Simulation summary

| Crystal | Space group | Case | Functional | Remark | Result | expt. |
|---|---|---|---|---|---|---|
| ScInO3 | R32 | +2% biaxial strain in the (0001) plane, other dimensions held | PBE | doubtful | hole mass (harmonic mean over directions) 1.586 m_e | - |
| MgS | P63mc, #186 | -0.75% biaxial strain in the (11-20) plane | LDA | - | hole mass (harmonic mean over directions) 0.673 m_e; energy relative to the unstrained cell 0.753 meV/atom; mean in-plane stress, positive in tension -0.584 GPa | - |
| YAl5N6 | P3m1 | +4.5% biaxial strain in the (11-20) plane | PBE | doubtful | hole mass (harmonic mean over directions) 0.813 m_e | - |
| Sn7ZnO8 | Cm, #8 | - | rev-vdW-DF2 | - | hole mass (harmonic mean over directions) 2.436 m_e | - |
| Ga3P2As | P3m1 | +0.8% biaxial strain in the (0001) plane | PBEsol | - | hole mass (harmonic mean over directions) 0.163 m_e; energy relative to the unstrained cell 1.408 meV/atom; mean in-plane stress, positive in tension 1.449 GPa | - |
| Ga2PAs | P3m1, #156 | - | r2SCAN | - | hole mass (harmonic mean over directions) 0.179 m_e | - |
| Ga6Al2P7As | P3m1, #156 | - | r2SCAN | - | hole mass (harmonic mean over directions) 0.342 m_e | - |
| WMo3S8 | Pmm2 | +2.4% biaxial strain in the (010) plane, other dimensions held | PBE+D3(BJ) | - | hole mass (harmonic mean over directions) 0.638 m_e; energy relative to the unstrained cell 16.38 meV/atom; mean in-plane stress, positive in tension 6.312 GPa | - |
| KNa2LiO2 | I4mm, #107 | - | r2SCAN | doubtful | hole mass (harmonic mean over directions) 2.732 m_e | - |
| LuNbO4 | P-4m2, #115 | - | PBE | - | hole mass (harmonic mean over directions) 1.478 m_e | - |
| MgZnBr4 | P2/m, #10 | - | LDA | - | hole mass (harmonic mean over directions) 1.093 m_e | - |
| alpha-B | R-3m | - | PBEsol | - | hole mass (harmonic mean over directions) 0.278 m_e | B (β-rhombohedral, R-3m): hole mass 1.8 m_e |
| LaYAl2O6 | I-42m | - | PBE | - | hole mass (harmonic mean over directions) 1.078 m_e | - |
| InGa3Al2N6 | Cm, #8 | - | PBE | - | hole mass (harmonic mean over directions) 0.586 m_e | - |
| zinc-blende CdS | F-43m, #216 | +3% biaxial strain in the (111) plane, other dimensions held | PBE | - | hole mass (harmonic mean over directions) 0.297 m_e; energy relative to the unstrained cell 16.86 meV/atom; mean in-plane stress, positive in tension 3.288 GPa | unstrained CdS (phase not stated): hole mass 0.81 m_e (1.7 K, cyclotron resonance) |
| B3N2P | Cm, #8 | +1.2% uniaxial strain along [010] | GFN1-xTB (tight binding) | - | hole mass (harmonic mean over directions) 0.600 m_e; energy relative to the unstrained cell 1.923 meV/atom; uniaxial stress, positive in tension 6.466 GPa | - |
| KHgBr3 | R3c, #161 | - | revPBE+D3(BJ) | doubtful | hole mass (harmonic mean over directions) 0.806 m_e | - |
| LiPO3 | R3m, #160 | - | rVV10 | - | hole mass (harmonic mean over directions) 2.217 m_e | - |
| MgCdZn2S4 | P3m1, #156 | - | mBJ | - | hole mass (harmonic mean over directions) 0.793 m_e | - |
| CdInAlO4 | R3m, #160 | +1.5% biaxial strain in the (0001) plane | PBE+D3(BJ) | doubtful | hole mass (harmonic mean over directions) 3.032 m_e | - |
| Ge3Si3N8 | C2, #5 | +1.2% uniaxial strain along [001] | GLLB-SC | doubtful | hole mass (harmonic mean over directions) 1.338 m_e | - |
| BN | P63/mmc, #194 | +3.6% biaxial strain in the (0001) plane | optB88-vdW | doubtful | hole mass (harmonic mean over directions) 1.236 m_e | - |
| Li2AsPS6 | Cm, #8 | +3% biaxial strain in the (100) plane | PBE | - | hole mass (harmonic mean over directions) 1.103 m_e; energy relative to the unstrained cell 2.526 meV/atom; mean in-plane stress, positive in tension 0.551 GPa | - |
| SnBeS2 | P-6m2 | - | rVV10 | doubtful | hole mass (harmonic mean over directions) 1.237 m_e | - |